Calculated properties

Q: What does DFT (r2SCAN) give for Cs3NaMoWO8 (space group P3m1) (+1% biaxial strain in the (0001) plane, other dimensions held)?
A: The avg. NN distance rNN is 2.097 Å, the shortest Mo–neighbor distance in the first coordination shell is 1.754 Å and the largest Mo–ligand distance in the first coordination shell is 1.780 Å.